Simulation summary

FrPdH (Cmcm) was studied in r2SCAN meta-GGA (remark: without LO-TO splitting), where its highest optical phonon frequency at Γ equals 1484 cm-1. ordered In0.25Al0.75N (R3m) (+1.2% equibiaxial strain in (0001)) was studied in r2SCAN meta-GGA, where its strain energy per atom equals 4.131 meV atom⁻¹ and its mean in-plane stress σ∥ (positive = tensile) equals 4.856 GPa. Within DFT-LDA, WRu2Cu (Cmcm) (remark: doubtful: it includes the strain energy of another functional's geometry) is found to have a ΔHf of 0.13 eV/atom. Experiment gives unstrained Ag (Fm-3m) a plasma energy of 9 eV (approximate, Drude plasma energy). Within r2SCAN meta-GGA, Ag (Fm-3m) (-1% uniaxial strain along [110]) is found to have a mean density of states in a window of roughly ±0.2 eV centred on EF of 0.257 states/eV per atom, an average electron speed at the Fermi level of 14.75 10⁵ m/s, a Drude ħω_p (rms average over x, y and z) of 9.366 eV, an orientation-averaged ρλ product of 8.485 10⁻¹⁶ Ω m², a strain energy per atom of 0.328 meV atom⁻¹ and an applied uniaxial stress (σ > 0 for tension) of -0.788 GPa. Fe4Al3 (I4/mmm) was studied in DFT-LDA, where its net magnetic moment μ equals 1.11 μB per atom. Ru2RhAl3 (Cmmm) was studied in HSE06 hybrid DFT (remark: without LO-TO splitting), where its highest optical phonon frequency at Γ equals 350 cm-1. Within HSE06 hybrid DFT, gamma-TiAl (P4/mmm) (remark: without LO-TO splitting) is found to have a highest optical phonon frequency at Γ of 298 cm-1. W2Al (I4/mcm) was studied in GGA-PBEsol, where its bulk modulus B0 equals 244 GPa. Ba2MnZn2As2O2 (I4/mmm) was studied in AM05, where its net magnetic moment μ equals 0.53 μB per atom. MgSc2GeO6 (R-3) was studied in r2SCAN meta-GGA, where its wavenumber of the lowest-lying optical phonon at the Brillouin zone centre (negative if imaginary) equals 227.6 cm-1, its lattice thermal conductivity at room temperature, averaged over x, y and z equals 11.04 W/(m·K), its phonon thermal conductivity perpendicular to the c-axis at room temperature equals 11.77 W/(m·K), its κph ∥ c at room temperature equals 9.579 W/(m·K) and its average lattice thermal conductivity of the isotopically pure crystal at room temperature equals 11.12 W/(m·K). Within vdW-DF-C09, MgCd2S3 (I-4m2) is found to have a computed min. direct gap of 1.811 eV. Within r2SCAN meta-GGA, Ti3Zn (Pm-3n) is found to have a resistivity ρ at 300 K of 56.8 μΩ-cm. InGaZnO4 (R3m) (ε_[11-20] = -3%, uniaxial) was studied in r2SCAN meta-GGA, where its ε(0) equals 10.5. Within r2SCAN meta-GGA, Al3SbTe2 (Immm) is found to have a mean density of states in a window of roughly ±0.2 eV centred on EF of 0.273 states/eV per atom. Within N12-SX, NaRbTeSe (P3m1) is found to have an electron effective mass of 0.21 m_e. TiMoZnAl (Pmmm) was studied in rSCAN, where its computed electronic band gap equals 0.00 eV.